DFT results

When the reaction RuH(PF3)4* → Ru(PF3)4* + H* on Ru(0001) is calculated with harmonic transition-state theory on optB88-vdW//rev-vdW-DF2 (remark: the same calculation in rev-vdW-DF2 missed its lab check on barriers), the log10 of the backward rate constant in s⁻¹ (300 °C, per site at unit coverages) is 9.1.
We ran harmonic transition-state theory on RPBE//rev-vdW-DF2 on the SiH3CH3* → SiH2CH3* + H* step on Si-terminated CoSi2(111) at a 1,4-diisopropyl-1,4-diazabutadiene (iPr-dad) precoverage of 0.7 nm⁻² (1.49 nm² cell, iPr-dad: 1,4-diisopropyl-1,4-diazabutadiene) (remark: DFT didn't follow the whole path; an earlier saddle may be higher) and found that its log10 of the backward rate constant in s⁻¹ (300 °C, per site at unit coverages) is 4.7.
When bond cleavage in HCOOH* to yield HCOO* and H* on Mo(110) with an acetylacetonate adlayer of 2.3 ligands nm⁻² (1.75 nm² cell, acac: acetylacetonate) is calculated with harmonic transition-state theory on RPBE//rev-vdW-DF2 (remark: the layer has a lower arrangement that the search missed), the log10 of the backward rate constant in s⁻¹ (300 °C, per site at unit coverages) is 1.1.
When I elimination from adsorbed SiH2I2 to adsorbed SiH2I on Si-terminated NbSi2(10-12) already carrying 5.2 I/nm² (in-plane cell area 1.53 nm²) is calculated with harmonic transition-state theory on r²SCAN+rVV10//rev-vdW-DF2 (remark: the same calculation in rev-vdW-DF2 missed its lab check on clean surfaces' barriers; the surface itself rearranges; an adsorbed state may be short-lived; a lower path, on which other bonds change too, may exist), the log10 of the backward rate constant in s⁻¹ (300 °C, per site at unit coverages) is -5.7.
When the reaction SiH2I2* → SiH2I* + I* on Ni/Si-terminated NiSi(111) precovered with 5.2 I per nm² (1.16 nm² cell) is calculated with harmonic transition-state theory on optB88-vdW//rev-vdW-DF2 (remark: the same calculation in rev-vdW-DF2 missed its lab check on clean surfaces' barriers; the layer rearranges into a higher form than its reference, and a lower one may exist; an adsorbed state may be short-lived; the surface itself rearranges), the log10 of the backward rate constant in s⁻¹ (300 °C, per site at unit coverages) is 2.0.
We ran harmonic transition-state theory on optB88-vdW//rev-vdW-DF2 on the elementary step H2O* → OH* + H* on O-covered Ir(211) with 9.1 preadsorbed O atoms per nm² (in-plane cell area 1.09 nm²) (remark: the same calculation in rev-vdW-DF2 missed its lab check on clean surfaces' barriers; the layer rearranges into a lower form than its reference; the layer rearranges into a higher form than its reference, and a lower one may exist; the layer has a lower arrangement that the search missed; the search may have missed a lower arrangement of the layer) and found that its log10 of the backward rate constant in s⁻¹ (300 °C, per site at unit coverages) is 8.4.
We ran harmonic transition-state theory on RPBE//rev-vdW-DF2 on the reaction SiH2I2* → SiHI2* + H* on Si-terminated C54-TiSi2(111) precovered with 4.4 CH3CH(CH3)O per nm² (1.36 nm² cell) (remark: the surface itself rearranges; the layer rearranges into a higher form than its reference, and a lower one may exist; the layer has a lower arrangement that the search missed; counts from the reactant's rearranged layer; the top may be too high, as its layer is in a higher form than the reactant's; the search may have missed a lower arrangement of the layer) and found that its log10 of the backward rate constant in s⁻¹ (300 °C, per site at unit coverages) is 3.2.
When HI(ads) → H(ads) + I(ads) on Rh(111) at 7.0 nm⁻² Cl precoverage (in-plane cell area 1.01 nm²) is calculated with harmonic transition-state theory on r²SCAN+rVV10//rev-vdW-DF2 (remark: the same calculation in rev-vdW-DF2 missed its lab check on clean surfaces' barriers; the slab's lower magnetic state isn't used), the log10 of the backward rate constant in s⁻¹ (300 °C, per site at unit coverages) is 3.9.
We ran harmonic transition-state theory on RPBE//rev-vdW-DF2 on bromine transfer from adsorbed SiBr3Cl to the Si-terminated (10-11) surface of hexagonal MoSi2 to form adsorbed SiBr2Cl (remark: the surface itself rearranges) and found that its log10 of the backward rate constant in s⁻¹ (300 °C, per site at unit coverages) is 2.6 and its log10 of the reaction probability per collision from the gas (300 °C) is -14.7.
When Ru(cyclo[CCHCHCHCH])* dissociation on Al/Ru-terminated RuAl(110) (yielding Ru* + cyclo[CCHCHCHCH]*) is calculated with harmonic transition-state theory on r²SCAN+rVV10//rev-vdW-DF2 (remark: the same calculation in rev-vdW-DF2 missed its lab check on barriers; no saddle, and the path may rise further; the slab's lower magnetic state isn't used), the log10 of the backward rate constant in s⁻¹ (300 °C, per site at unit coverages) is 6.7.
When the reaction TaCp(CO)2* → Ta(CO)2* + (Cp)* on N-terminated ε-TaN(10-11) is calculated with harmonic transition-state theory on rev-vdW-DF2 (remark: this method missed its lab check on barriers; a much lower path may exist), the log10 of the backward rate constant in s⁻¹ (300 °C, per site at unit coverages) is 4.0.
We ran harmonic transition-state theory on optB88-vdW//rev-vdW-DF2 on the reaction ZrCp2Cl2* + AlI2* → ZrCp2Cl* + AlClI2* on Al-terminated D023-ZrAl3(110) (remark: the same calculation in rev-vdW-DF2 missed its lab check on barriers) and found that its log10 of the backward rate constant in s⁻¹ (300 °C, per site at unit coverages) is 9.5.